Crystal, System, Functional, Remark, Saddle-point energy relative to the isolated reactants [eV], Activation energy from the adsorbed state [eV], "E_TS(inhibited) − E_TS(uninhibited), each at its best site [eV]", Energy of the adsorbed products relative to the separated reactants [eV], Reaction energy between isolated reactants and isolated products [eV]
amorphous InGaZnO₄ surface bearing 6.9 OH groups per nm², "reaction O-H* + Ru(EtCp)2 → O-Ru(EtCp)* + EtCpH (Ru(EtCp)2 = bis(ethylcyclopentadienyl)ruthenium) at a full inhibitor layer of (dimethylamino)trimethylsilane (bound by SiMe3(NMe2) + H* → SiC3H9* + C2H7N; 3.4 per nm²), less one molecule per cell,, 1.16 nm² cell", r2SCAN+rVV10, not checked against measurements; one patch of a glass that a learned potential made; the slab has a lower form, 3.35, 4.08, 2.72, 2.44, 2.33